Calculations on Hf₄SnC₃(0001) surface [No. 194] with r2SCAN (remark: on the Hf side of (0001), next to Hf) yield a kinetic barrier to dissociative adsorption of CH₄ gas with the r2SCAN meta-GGA of 0.27 eV, a CH₄ dissociated-state energy with the fragments next to each other (r2SCAN meta-GGA) of -2.47 eV and a r2SCAN saddle-point energy for CH₄ dissociation of 0.27 eV.
With r2SCAN, we obtain for La₂Au [No. 62] a DFT-r2SCAN adsorption energy of atomic hydrogen of -1.053 eV and a ΔE_ads(CO) at the r²SCAN level of -3.02 eV.
Calculations on SmCu2Al [P63/mmc] with r2SCAN yield a theoretical density of 6.99 g/cm^3, an energy above the convex hull of competing phases of 26 meV atom⁻¹ and a DOS at EF of 0.68 per eV per atom.
Calculations on YScS₂ [No. 166] with r2SCAN+rVV10 (remark: metallic, and in good metals electrons carry most of the heat) yield a Debye sound velocity of 3.74 km/s, a maximum sound velocity over all directions of 7.70 km/s, a minimum sound velocity over all directions of 2.64 km/s, a polycrystalline acoustic impedance of 27.5 MRayl and a Cahill–Watson–Pohl κL,min at room temperature of 0.91 W/(m·K).
Calculations on Ta₂NiAs(001) surface [No. 11] (without spin polarization) with r2SCAN yield a γ_surf of 2.16 J/m².
With r2SCAN, we obtain for AgHg₂InS₄(001) surface [No. 121] an IP of 5.73 eV.
Calculations on Co₁₄Ni [No. 136] (without spin polarization) with r2SCAN yield a theoretical density of 9.60 g/cm^3, an E_coh per atom of 4.06 eV atom⁻¹ and a DOS at EF of 2.964 per eV per atom.
Calculations on Cu2BeGeTe4 [I-4] with HSE06+D3 yield a theoretical direct band gap of 1.23 eV, a bandgap calculated with spin–orbit coupling (SOC) of 0.65 eV, a theoretical density of 6.12 g/cm^3 and an energy above the convex hull of competing phases of -10 meV atom⁻¹.